GaAlNP [P3m1], neutral N interstitial, 36-atom cell by PBE → total magnetic moment per cell 0.981 μB, max. atomic spin moment ms 0.694 μB
NiTe2 [Pa-3, cubic], neutral Ni-on-Te antisite defect (NiTe), simulation box of 24 atoms by LDA (remark: doubtful) → total magnetic moment per cell 0.000 μB, max. atomic spin moment ms 0.000 μB